Simulation summary

We ran r2SCAN+rVV10 on Bi₄As₃Se (space group Pm, #6) and found that its mean linear thermal expansion at 300 K in the full quasi-harmonic approximation by r2SCAN is 20.5 10⁻⁶/K and its share of the positive part of the expansion at 300 K that modes with a negative Grüneisen parameter cancel, by r2SCAN is 3 %.